[r²SCAN+rVV10, quasi-harmonic to first order] Cs4In3AlSi2P8 (space group P21212): αV/3 at 300 K (r2SCAN) = 14.9 ×10⁻⁶ K⁻¹, r²SCAN mean coefficient of linear thermal expansion (CLTE) between 300 and 1000 K = 15.5 ×10⁻⁶ K⁻¹, mode-averaged Grüneisen parameter at 300 K calculated with the r²SCAN functional = 1.05, r2SCAN thermal pressure coefficient at 300 K = 1.41 MPa/K
[the study of adsorption in BEEF-vdW (on RPBE's structures)] (100) Pt2GeSi surface (space group P21/c, monoclinic), slab: large: BEEF-vdW error estimate for E_ads(H) = 0.07 eV, BEEF-vdW ensemble standard deviation of the CO adsorption energy = 0.14 eV, standard deviation of E_ads(H) − E_ads(CO) over the BEEF-vdW ensemble = 0.13 eV
[r²SCAN, against HSE06's band edges] Ba3PtZrSe2S4 (space group Cc, monoclinic), Na atom occupying a Ba lattice site: donor ionisation energy (EC − ED) = 1.85 eV, acceptor CTL w.r.t. VBM = 0.51 eV, distance of the deepest charge transition level from the closer band edge = 0.51 eV, defect emission peak energy = 1.46 eV, classical barrier for nonradiative carrier capture = 1.08 eV
[DFT-HSE06] Ga2Te3 (space group Cc, monoclinic): formation energy = -0.42 eV per atom; vs expt.: Ga2Te3 (α, F-43m): formation enthalpy -239 kJ/mol
[DFT-r2SCAN] KAgHgGeS4 (space group I-4, tetragonal): volume per atom = 24.1 A^3/atom
[r²SCAN+rVV10] GeSb2Te5 (space group Pnma): net magnetic moment μ = 0.00 Bohr magnetons per atom
[DFT-r2SCAN] HgZn3Si4As8 (space group P2221), (201) surface: specific surface energy = 0.70 J m-2
[DFT-r2SCAN] (111) Na2TeO4 surface (space group Pbam, orthorhombic): ionization potential = 6.20 eV